Computed values

Formula & Theory & Remark & Result \\
\hline
junction between BaxSr1−xZrO3 (x = 0.5) and LaxY1−xScO3 (x = 0.5), coherently strained to (001)-oriented PrScO3 & a dielectric-dependent hybrid+SOC & this method failed a lab check: barrier for electrons & conduction band offset of La0.5Y0.5ScO3 with respect to Ba0.5Sr0.5ZrO3 1.174 eV \\
Y3Si5–silicon(110) interface, with interfacial W & r²SCAN & - & specific interface energy γi 1.02 J/m2 \\
carbon(111) [Fd-3m] covered by silicon(111) [Fd-3m] & r2SCAN+rVV10 & - & shortest nearest-neighbor distance across the interface 1.95 Å \\
PbSnO3/LaInO3 on PbSnO3(001) & a dielectric-dependent hybrid+SOC & this method failed a lab check: barrier for electrons & conduction band offset of LaInO3 with respect to PbSnO3 1.365 eV \\
hafnium oxide (011) [Pbca] covered by titanium aluminide (101) [P4/mmm] & r2SCAN+rVV10 & this method failed a lab check: work of separation & work of separation (WoS) 1.82 J/m2 \\
beryllium telluride (110) [F-43m]/cadmium silicon arsenide (110) [I-42d], coincidence cell 3 & HSE & this method missed its lab check & valence band offset of BeTe with respect to CdSiAs2 -0.07 eV; conduction band offset of BeTe with respect to CdSiAs2 0.85 eV \\
Fm-3m Th(100) on Fm-3m BaTe(100) & r2SCAN+rVV10 & - & shortest nearest-neighbor distance across the interface 3.56 Å; potential step due to the interface dipole 1.09 eV \\
silver indium selenide (110) [I-42d] covered by cadmium sulfide (110) [F-43m] & r2SCAN+rVV10 & - & interfacial separation energy per unit area 0.98 J/m2; distance between the closest film and substrate atoms 2.48 Å; interface dipole barrier -0.21 eV \\